formula & system & theory & remark & IR intensity per cell with the field normal to the surface [km/mol] \\
\hline
bare Ru(0001) & band of the symmetric N-C stretch of CH3 bonded to N (mixed with the rock of CH3 bonded to N; 4 modes per cell) at the reacting site after the step Hf(NMe2)4 → Hf(NMe2)3* + NMe2*, 1.0 nm² cell & rev-vdW-DF2 & not checked against measurements; the product may have lower forms & 47 \\